{"formula": "La6Ru2Ge", "sg": "C2/c", "xc": "r2SCAN meta-GGA", "mean Bader basin volume (La) [Å³]": 29.0, "mean Bader basin volume (Ru) [Å³]": 26.9, "mean Bader basin volume (Ge) [Å³]": 38.0}
{"formula": "Rh2ZnGe", "sg": "Fm-3m", "xc": "r2SCAN meta-GGA", "mean Bader basin volume (Rh) [Å³]": 15.7, "mean Bader basin volume (Zn) [Å³]": 10.1, "mean Bader basin volume (Ge) [Å³]": 12.5}
{"formula": "Cr1 Zn8", "sg": "I4/mmm, no. 139", "xc": "r2SCAN meta-GGA", "mean Bader basin volume (Cr) [Å³]": 12.8, "mean Bader basin volume (Zn) [Å³]": 14.3}
{"formula": "P2 Sc3 Te1", "sg": "P63/mmc, no. 194", "xc": "r2SCAN meta-GGA", "mean Bader basin volume (Sc) [Å³]": 11.0, "mean Bader basin volume (P) [Å³]": 28.1, "mean Bader basin volume (Te) [Å³]": 35.2}
{"formula": "Ta6 Ti2 V1", "sg": "C2/m, no. 12", "xc": "r2SCAN meta-GGA", "mean Bader basin volume (Ti) [Å³]": 11.6, "mean Bader basin volume (Ta) [Å³]": 20.1, "mean Bader basin volume (V) [Å³]": 13.6}
{"formula": "shandite-type Co3InSnS2", "xc": "r2SCAN meta-GGA", "mean Bader basin volume (Co) [Å³]": 11.6, "mean Bader basin volume (In) [Å³]": 17.3, "mean Bader basin volume (Sn) [Å³]": 18.4, "mean Bader basin volume (S) [Å³]": 18.6}
{"formula": "Bi2 In1 Pt7 Sn2", "sg": "I4/mmm, no. 139", "xc": "r2SCAN meta-GGA", "mean Bader basin volume (Pt) [Å³]": 21.1, "mean Bader basin volume (In) [Å³]": 12.9, "mean Bader basin volume (Sn) [Å³]": 22.7, "mean Bader basin volume (Bi) [Å³]": 24.3}
{"formula": "Mg6 Pd1 Sn2", "sg": "P-62m, no. 189", "xc": "r2SCAN meta-GGA", "mean Bader basin volume (Mg) [Å³]": 7.7, "mean Bader basin volume (Pd) [Å³]": 48.5, "mean Bader basin volume (Sn) [Å³]": 48.6}